A neutral Se vacancy (next to 3 In) in InGaSe2 (R3m) (under -1.6% of biaxial strain in the (0001) plane (on the ordered crystal's own axes), 28-atom cell, from the pure elements) was studied in rev-vdW-DF2 (remark: doubtful: it includes the strain energy of another functional's geometry), where its formation energy E<sub>f</sub> equals 1.29 eV.